First-principles data

Within DFT-PBE, Li2BiSbO6 (R3, no. 146) (remark: doubtful: it includes the strain energy of another functional's geometry) is found to have a ΔH_f of -1.3 eV/atom.